First-principles data

Formula  Symmetry  Case  Theory  Result
Al2 Mn1 Ni1  P4/mmm, no. 123  (110) face, 3.9 Å slab  rev-vdW-DF2  work function Φ 4.68 eV
epsilon-gallium monotelluride  P$\bar{6}$m2, no. 187  -  PBE+D3(BJ)  computed HOMO-LUMO gap 0.193 eV